Simulation summary

Al$_5$As$_2$Sb$_3$ in I$\bar{4}$m2, tetragonal by PET-OMAD-S+D3(BJ) (machine-learned potential) -> compression modulus 61 GPa
Al2Ga3P3Se3 in Pm by HSEsol -> compression modulus 62 GPa